We ran rev-vdW-DF2 on AlClI2(ads) → AlClI(ads) + I(ads) on IrAl(110) with mixed Al/Ir termination and found that its length of the breaking Al-I bond in the transition state is 3.25 Å, its rigid-slab imaginary frequency at the first-order saddle point, given as a positive number is 23 1/cm, its net charge on the adsorbate at the saddle point (Bader partitioning) is 0.42 e and its zero-point energy correction to the forward activation energy is 0.00 eV.
We ran RPBE//rev-vdW-DF2 on CH3C(O)2CHC(CH3)O adsorbed on Ni(111) (remark: the same calculation in rev-vdW-DF2 missed its lab check; some starts fell apart, so it may be short-lived) and found that its formation energy relative to CH4(g), H2O(g) and H2(g) is 8.24 eV.
When the C54 TiSi2(001) / 11.9 F atoms per nm² / C54 TiSi2(001) junction (listed from the bottom up, close-packed rows parallel, with a the shortest axis and c the longest) is calculated with LAK + Landauer transport (remark: the same calculation in r2SCAN missed its lab check on sharp joins of pure metals; an idealized interface; a lower structure may exist), the Sharvin-corrected specific resistance is 18.8 fΩ m², the mean electron reflection probability is 91.1 % and the Landauer conductance divided by cross-sectional area is 0.04834 ×10¹⁵ S/m².
When defect complex of N_O and H near the interface of amorphous HfO2 on amorphous InGaZn4O7 (distance from interface 1 into the amorphous InGaZn4O7: 6.7 Å) is calculated with r²SCAN (remark: one site in one model; the glass itself may hold the carrier; the passivant doesn't stay bonded at the defect; includes a wider rearrangement of the stack; its depth differs with its charge; the same calculation in HSE06 missed its lab check), the ε(+4/+3) − E_VBM, a-InGaZn4O7 is 0.31 eV and the ε(+3/0) − E_VBM, a-InGaZn4O7 is 0.52 eV.
When the decomposition of adsorbed SiClI to adsorbed SiCl and adsorbed I on silicon-terminated TiSi(210) (indexed with b < c < a) is calculated with harmonic transition-state theory on r2SCAN+rVV10//rev-vdW-DF2 (remark: the same calculation in rev-vdW-DF2 missed its lab check on barriers), the lg(k_fwd/s⁻¹) at 200 °C is 10.8, the lg(k_fwd/s⁻¹) at 300 °C is 11.1, the lg(k_fwd/s⁻¹) at 400 °C is 11.3 and the log10(k_rev/s⁻¹) at 300 °C, per site at unit coverages is 12.2.
We ran r2SCAN+rVV10 on a t-ZrO2 (100) slab in vacuum (P42/nmc, 8 cation layers) (both surfaces with 2 × (2 F in place of one O) per 37 Å² cell each, indexed to a 3.6 Å × 3.6 Å × 5.2 Å cell) (remark: not checked against measurements; the k-mesh can miss a band edge) and found that its ionisation potential averaged over the two faces is 9.80 eV, its electron affinity averaged over both surfaces is 5.06 eV and its theoretical energy band gap (counting any surface states) is 4.7 eV.
We ran ωB97M-V//PBE0-D3(BJ) on the gas-phase reaction Zr(CF3)(OMe)3 → Zr(CF3)(OMe)2 + OMe (remark: not checked against measurements; a species has a lower, rearranged form) and found that its reaction enthalpy for bond cleavage at 298 K is 470.5 kJ/mol, its reaction Gibbs free energy at 298 K and 1 bar is 419 kJ/mol, its reaction Gibbs free energy at 500 K and 1 bar is 381 kJ/mol and its reaction Gibbs free energy at 700 K and 1 bar is 342 kJ/mol.
We ran HSE06 on r2SCAN+rVV10 geometries on orthorhombic Pca2₁ Hf0.5Zr0.5O2 ((001) layer under equibiaxial strain of +1%, one Hf16Zr16O64 special quasi-random cell, domain-wall-free switching through Pbcm with oxygen displaced across the cation layers) (remark: not checked against measurements) and found that its ferroelectric switching barrier is 188.2 meV per formula unit.
When Si-N bond breaking in silicon nitride (modeled by the cluster Si(OH)3-N(SiH3)2) by an aqueous etchant of HF plus H3PO4 (associative alternative to the most favorable pathway found, 1 M etchant as a preformed complex, 3 added explicit waters) is calculated with r2SCAN-D4/SMD//B3LYP-D4 (remark: this method missed its lab check; ωB97M-V's Si-N barriers are far below those from measured etch rates), the Gibbs free energy barrier at 25 °C (largest rise from the reactants or any preceding minimum) is 58.8 kJ/mol.
When gaseous SbH2(iPr) (name: dihydrido(isopropyl)antimony) is calculated with ωB97X-D3(BJ), the zero-point energy correction is 2.939 eV.
When the gas-phase reaction Ir(MeCp)(chd) + H2 → IrH(chd) + MeCpH (chd: 1,3-cyclohexadiene) is calculated with PBE0-D3(BJ) (remark: not checked against measurements), the ΔH_rxn at 298 K is 244.8 kJ/mol and the reaction entropy at 298 K and 1 bar is 79 J/(mol K).
We ran r²SCAN on a Ga atom (bonded to 4 O; 3.16 Å from the defect) at an O vacancy (charge +2; the missing O was bonded to 2 Ga and 1 Zn; nearest metals Ga at 2.1 Å, Zn at 2.4 Å, Zn at 3.1 Å, Ga at 3.2 Å and Zn at 3.5 Å) in a-InGaZnO (In:Ga:Zn = 1:1:2) (remark: not checked against measurements; a learned potential made the glass; without the cell's charged background, about 0.2 eV higher per unit of positive charge; with the core hole its sign may differ) and found that its initial-state Ga 1s core-level shift (CLS) from the mean Ga binding energy in the defect-free film is -0.24 eV and its initial-state contribution to the Ga 1s binding energy shift, referenced to the same atom with no defect present is 0.02 eV.
When substitutional Ag at the Ti site 4.2 Å below the Al-terminated γ-TiAl(110) surface (Miller indices refer to the four-atom cell) is calculated with r2SCAN+rVV10 on rescaled rev-vdW-DF2 geometries (remark: the same calculation in rev-vdW-DF2 missed its lab check on pure metals; the slab may have a lower magnetic state), the energy to replace one titanium atom with silver using the elemental solids as reservoirs is 0.96 eV.
We ran optB88-vdW//rev-vdW-DF2 on B2 ScAl and found that its formation energy is -0.5 eV per atom.
We ran harmonic transition-state theory on r2SCAN+rVV10//rev-vdW-DF2 on the splitting of surface-bound SiCl3N(C(CH3)(NCH3))(CH3) into surface-bound SiCl2N(C(CH3)(NCH3))(CH3) and one Cl adatom on the IrSi(011) slab terminated by silicon (bulk cell edges b < a < c) (remark: the same calculation in rev-vdW-DF2 missed its lab check on barriers; DFT didn't follow the whole path) and found that its log10(k_rev/s⁻¹) at 300 °C, per site at unit coverages is -11.8 and its log10 γ at 300 °C, γ = reaction probability per gas-surface collision is 0.0.
We ran harmonic transition-state theory on RPBE//rev-vdW-DF2 on the reaction MoCl4* + SiH3* → MoCl3* + SiH3Cl* on Si-terminated hexagonal MoSi2(10-11) (remark: the surface itself rearranges; a much lower path may exist; further bonds break past the saddle) and found that its 200 °C forward rate constant per site at unit coverages, log10(k/s⁻¹) is -4.2, its 300 °C forward rate constant per site at unit coverages, log10(k/s⁻¹) is -1.4, its 400 °C forward rate constant per site at unit coverages, log10(k/s⁻¹) is 0.7 and its log10(k_rev/s⁻¹) at 300 °C, per site at unit coverages is -4.9.